First-principles data

[DFT-PBE] SnIr6Mo (P-6m2, no. 187): cell volume per atom = 15.2 Å^3/atom
[r²SCAN+rVV10] Li2SiAs2 (I-42d, no. 122): cell volume per atom = 19.5 Å^3/atom